Task: estimate the r²SCAN with semicore states result for an O atom (bonded to 1 In, 1 Ga and 1 Zn at 1.85 to 2.09 Å) in a-InGaZnO4 (cooling rate 3 K/ps) (pristine structure from quench run 1) (remark: such values missed their lab check; a learned potential made the glass).
Answer: ¹⁷O NMR quadrupolar coupling parameter C_Q 5.31 MHz